zincblende gallium(III) arsenide (#216), point defect H<sub>As</sub>
functional: DFT (r2SCAN)
distance from the H atom to its nearest neighbour, Ga (charge +2): 1.58 Å
displacement of the H atom from the lattice site (charge +2): 0.79 Å
distance from the H atom to its nearest neighbour, Ga (charge 0): 1.58 Å
displacement of the H atom from the lattice site (charge 0): 0.93 Å
distance from the H atom to its nearest neighbour, Ga (charge -2): 1.61 Å
displacement of the H atom from the lattice site (charge -2): 1.15 Å